Computed values

PBEsol predicts that Fe at the Ru position in MnRu2As (No. 225) (1 in 16) has a density of states within about 0.4 eV of the Fermi level of 0.594 states/eV per atom, a spin polarisation near the Fermi level of 77.64 %, a net spin moment of the cell of 31.69 μB and a largest spin moment on one atom of 3.245 μB.
r2SCAN predicts that N substituting for O in Sc2Ti2Sn2O (I4/mmm) (1 in 5) has a density of states within about 0.4 eV of the Fermi level of 0.818 states/eV per atom.
HSEsol gives a neutral vacancy on the Zr sublattice (site 4 of 4) in ScZr4Ni5Sn5 (No. 160) (45-atom cell) a density of states within about 0.4 eV of the Fermi level of 0.376 states/eV per atom.
HSE06 gives KTi3O6 (No. 11) a density of states within about 0.4 eV of the Fermi level of 0.091 states/eV per atom, a spin polarisation near the Fermi level of 85.80 % and a largest spin moment on one atom of 0.418 μB.